Calculated properties

| compound | symmetry | system | theory | remark | result |
|---|---|---|---|---|---|
| diffusion of the pair of substitutional Sn and a vacancy on Si sites in bulk C11b MoSi2 | - | - | RPBE | not checked against measurements | migration barrier 0.80 eV |
| freestanding (010)-oriented HfO<sub>2</sub> thin film 6 cation layers thick, cut from the ferroelectric orthorhombic Pca2_1 phase | - | polar axis along c, each face with 1 × (2 N substituted for 3 O) per 26 Å² surface cell | LDA on r2SCAN+rVV10 geometries | not checked against measurements; the bare film is only metastable | energy change from the bare film (per 3 O replaced by 2 N, taking up NH3 and giving off H2O, negative if favorable) 5.141 eV |
| an adlayer of NH3 on Al-terminated D023-ZrAl3(110) | - | 1.47 nm² cell | harmonic free energies on RPBE//rev-vdW-DF2 | not checked against measurements; rough, and ignores reactions | equilibrium coverage (200 °C, under 10 Pa of NH3) 0.0 per nm²; equilibrium coverage (300 °C, under 10 Pa of NH3) 0.0 per nm²; equilibrium coverage (400 °C, under 10 Pa of NH3) 0.0 per nm² |
| WO<sub>3</sub> | P2<sub>1</sub>/c, No. 14 | Mn substitutional on W | DD-RSH-CAM | this method missed its lab check | highest stable charge 1 e; lowest stable charge -5 e |
| the reaction Rh(EtCp)(cod)* → Rh(cod)* + (EtCp)* on Rh(211) precovered with 7.3 CO per nm² | - | 1.78 nm² cell, cod: 1,5-cyclooctadiene | rev-vdW-DF2 | this method missed its lab check on clean surfaces' barriers; the clean surface was searched harder than the layer | energy of the transition state less that on the clean surface, both relative to the gas 1.42 eV |
| substitutional P on the Si sublattice at the B20 CoSi(001)/Ta-terminated WC-type TaN(0001) coincidence interface | - | A = 1.54 nm² per solute, coincidence lattice of 8:21 surface meshes, azimuthal rotation 0°, TaN strained by -0.5% and -1.5% | RPBE | not checked against measurements; an idealized interface, with no sites tried inside the TaN; the interface was relaxed in a higher electronic state | segregation energy from a substitutional site in bulk CoSi (negative if bound) (most stable site) -0.85 eV |
| substitutional Ga on an Si site near the amorphous SiO<sub>2</sub>/amorphous InGaZnO<sub>4</sub> interface | - | at a depth of 1.0 Å in amorphous SiO<sub>2</sub> from interface 2, 4-fold coordinated by O | r2SCAN | one site in one model; shallow levels aren't counted | stable charge across the gap of amorphous InGaZnO4 -1 e |
| amorphous InGaZnO<sub>4</sub> with a surface OH density of 6.9 nm⁻² | - | loss peak (mostly the antisymmetric C-H stretch of CH3 bonded to C) in the infrared difference spectrum (after less before, reacting groups only, field normal to the surface, 20 cm-1 line width) of the step O-SiH2(NHtBu)* + H2O → O-SiH2(OH)* + tBuNH2 (earlier: SiH2(NHtBu)2 binds at O-H and loses NHtBu as tBuNH2), slab model with a cell area of 1.2 nm² | r2SCAN+rVV10 | not checked against measurements; one small patch, and a learned potential made the glass; the product may have lower forms | infrared intensity lost (per cell, as that of one line of the same height) 27 km/mol |
| (2×1) Si<sub>0.5</sub>Ge<sub>0.5</sub>(100) with one hydrogen atom chemisorbed on each atom of the surface dimers | - | etch step (*Ge)2(*GeH)SiH + HCl(g) → (*Ge)(*GeH)SiHCl + *GeH (HCl breaking the Si-Ge back bond), central Si with r(Si–H) = 1.49 Å and r(Si–Ge) = 2.38, 2.39, 2.45 Å before reaction, scissile bond 2.38 Å, A<sub>cell</sub> = 1.22 nm² | rev-vdW-DF2//r2SCAN+rVV10 | r2SCAN+rVV10 missed its lab check on barriers; a lower path may exist; one random arrangement of the alloy | activation barrier (from the adsorbed state) 1.27 eV; transition-state energy (relative to the separated reactants) 1.07 eV; reverse barrier 1.06 eV; overall barrier (largest rise from any state to a later one) 1.27 eV |
| alpha-cristobalite SiO<sub>2</sub> (101) surface carrying 4.9 × 10¹⁴ single silanols/cm² | - | band of the C-C stretch of CH bonded to two C and Hf (mixed with the bend of CH bonded to two C and Hf; 2 modes per cell) at the reacting site after the step O-H* + HfCp(NMe2)3 → O-Hf(C5H5)(NMe2)2* + HNMe2, slab model with a cell area of 1.6 nm² | rev-vdW-DF2 | the product may have lower forms | mean length of the stretching bonds 1.421 Å |
| single H trapped at an O vacancy in amorphous In–Hf–O with an In:Hf cation ratio of 5:1 | - | In–H–Hf bridge in charge state -1, In–H 1.88 Å, H–Hf 2.42 Å, min. H···O separation 2.63 Å | r2SCAN | a learned potential made the glass; this method's wavenumbers just missed their lab check | highest harmonic wavenumber of H 1210 cm-1; Bader charge of H -0.53 e |
| interstitial H in amorphous In-Al oxide (In:Al = 2:1) | - | mean over sites | HISS | a learned potential made the glass; not checked against measurements; in r2SCAN it would probably ionise first at some sites | lowest single-hop barrier (charge -1, H moves among the metals) 0.92 eV |